HfZrSe₄ in R3̄m, no. 166, (112̄0) face, slab thickness = 4.9 Å
functional: DFT (r2SCAN)
calculated band gap: 0.16 eV